{"formula": "defect complex of an oxygen vacancy and an added fluorine atom near the a-Al2O3/a-SiO2 heterointerface", "case": "a-SiO2 side of interface 1, d = 0.5 Å", "xc": "HSE06 hybrid DFT", "remark": "one site in one model; includes a wider rearrangement of the stack; not checked against measurements", "binding energy (positive if bound) relative to interstitial F 4.7 Å into the amorphous SiO2 (Fermi level at mid-gap of amorphous Al2O3) [eV]": 3.72, "binding energy (positive if bound) relative to interstitial F 4.7 Å into the amorphous SiO2 (Fermi level at the CBM of amorphous Al2O3) [eV]": 0.70}